| Formula | Symmetry | Case | Functional | Remark | Surface energy [J/m2] |
|---|---|---|---|---|---|
| monoclinic AlLa2Si | P2_1/m | (010) surface plane, film thickness 12.2 Å | HSE06 hybrid DFT | doubtful: it includes the strain energy of another functional's geometry | 1.03 |